Task: estimate the GGA-PBEsol result for NiIr5 (P-6m2) (on the lattice of NiCu5).
Answer: calculated electronic band gap 0.0 eV

Task: estimate the HISS result for TaAs2 (P6422, hexagonal) (remark: doubtful).
Answer: N(E) within ~0.2 eV of EF 0.378 states/eV per atom

Task: estimate the GGA-PBEsol result for Na2MgHgF6 (R3) (+0.5% uniaxial strain along [1-100]).
Answer: V/N 13 Å³/atom

Task: estimate the PET-MAD-S 1.6 (machine-learned potential) result for Ti3Ru (Immm, orthorhombic) ((001) plane strained biaxially by +2%, remaining dimensions unchanged) (remark: without LO-TO splitting).
Answer: highest phonon wavenumber at q = 0 (without LO–TO splitting) 267 cm⁻¹

Task: estimate the r²SCAN+rVV10 result for h-BN (P63/mmc) (+2.4% biaxial strain in the (0001) plane).
Answer: (0001) out-of-plane strain -0.105 %

Task: estimate the GGA-PBEsol result for MgHg4Se4Te (I-4m2, tetragonal) (biaxial ε∥ = +3.6%, (001) plane).
Answer: ΔE vs. the undeformed cell 8.543 meV/atom and half-trace of the in-plane stress tensor (compression negative) 1.258 GPa

Task: estimate the GGA-PBEsol result for Hf2N2Se (P-3m1, trigonal).
Answer: V/N 15 Å³/atom

Q: What does GGA-PBEsol give for LaNiSi (I41md, tetragonal)?
A: The V/N is 20 Å³/atom.

Task: estimate the GGA-PBEsol result for HgZnTe2 (I-42d).
Answer: wavenumber of the lowest-lying optical phonon at the Brillouin zone centre (negative if imaginary) 27.84 cm⁻¹, mean κ_lat (T = 300 K) 2.021 W/m·K, lattice thermal conductivity perpendicular to the c axis at room temperature 1.996 W/m·K and mean phonon thermal conductivity κph at room temperature, excluding phonon-isotope scattering 2.032 W/m·K

Q: What does GGA-PBEsol give for LuTi2Ga4 (I4/mmm, tetragonal)?
A: The calculated electronic band gap is 0.0 eV.

Task: estimate the HSE06+D3(BJ) result for Zr2PSeS (P2/m, monoclinic).
Answer: calculated electronic band gap 0.0 eV

Task: estimate the PBEsol+D3(BJ) result for ordered Cd0.25Hg0.75Se (P-43m, cubic) (remark: doubtful: it includes the strain energy of another functional's geometry).
Answer: mixing enthalpy with respect to F-43m CdSe and F-43m HgSe 3.312 meV/atom